Simulation summary

Cu3TaTeSe3 in R3m by DFT-r2SCAN -> density 6.45 g/cm³, energy above competing phases -1 meV/atom, cohesive energy 4.22 eV/atom
trigonal Ni₂H₃ in P3̄m1 by DFT-r2SCAN -> magnetic moment 0.0 μB/atom